Simulation summary

compound	case	theory	remark	Q_Bader of Mo (ground state) [e]	Bader atomic charge q(Mo) in the core-hole final state, hole charge counted [e]	difference between the highest and lowest initial-state Mo 3d5/2 shifts of like atoms [eV]
uncovered (110) face of molybdenum	surface Mo atom (bonded to 10 Mo, and to Cl of the adsorbate; level with the adsorbate-free surface's top heavy atom; one of 6 alike) beside reacted PCl3 (split into P (on Mo) and 3 × Cl (on Mo)), coverage 0.89 × 10¹⁴ cm⁻²	r²SCAN on r²SCAN+rVV10 geometries	other products may be lower	0.16	-0.28	0.16